m-hafnium dioxide, C–Sc complex (C(O)–Sc(Hf)), charge 0, spin 1/2, on the O site with 3 Hf at a mean 2.08 Å, about C1 symmetry, nucleus: O with 1 C at 1.39 Å, 1 Sc at 2.11 Å and 2 Hf at 2.23 to 2.73 Å, 1.39 Å from the atom with the most spin; DD-PBE0 on HSE06 geometries; isotropic ¹⁷O hyperfine coupling a -12.6 MHz; axial ¹⁷O hyperfine coupling b (A∥ = a + 2b) -18.6 MHz; quadrupole coupling eQVzz/h of ¹⁷O -8.02 MHz; net spin on the atom (in its Voronoi cell) 0.112 electrons
sapphire (aluminium oxide), Ru in an interstitial position (Ru(i)), charge -1, spin 1/2, about C1 symmetry, nucleus: O with 4 Al at 1.88 to 2.11 Å and 1 Ru at 2.52 Å, 2.52 Å from the atom with the most spin; HSE06 (remark: this charge is never the stable one); isotropic ¹⁷O hyperfine coupling a -31.7 MHz; axial ¹⁷O hyperfine coupling b (A∥ = a + 2b) -3.82 MHz; quadrupole coupling eQVzz/h of ¹⁷O 2.43 MHz; field-gradient asymmetry η 0.84; net spin on the atom (in its Voronoi cell) 0.031 electrons; net s spin on the atom (in its PAW sphere) 0.003 electrons
monoclinic ZrO2 (P21/c), Al on Zr's site next to Al on Zr's site, charge -1, spin 1/2, about C1 symmetry, nucleus: O with 1 Al at 1.96 Å and 2 Zr at 2.02 to 2.04 Å, 2.54 Å from the atom with the most spin; HSE06 (remark: this charge is never the stable one); isotropic ¹⁷O hyperfine coupling a -6.33 MHz; axial ¹⁷O hyperfine coupling b (A∥ = a + 2b) -5.85 MHz; quadrupole coupling eQVzz/h of ¹⁷O -0.72 MHz; field-gradient asymmetry η 0.41; net spin on the atom (in its Voronoi cell) 0.031 electrons; net s spin on the atom (in its PAW sphere) 0.001 electrons
α-quartz silicon(IV) oxide, Sn–Sn complex (Sn(Si)–Sn(Si)), charge -1, spin 1/2, about C1 symmetry, nucleus: O with 2 Sn at 1.97 to 2.03 Å, with the most spin; PBEsol on HSE06 geometries (remark: a lower, rearranged state exists); isotropic ¹⁷O hyperfine coupling a -94.9 MHz; axial ¹⁷O hyperfine coupling b (A∥ = a + 2b) -54.7 MHz; quadrupole coupling eQVzz/h of ¹⁷O 5.78 MHz; net spin on the atom (in its Voronoi cell) 0.333 electrons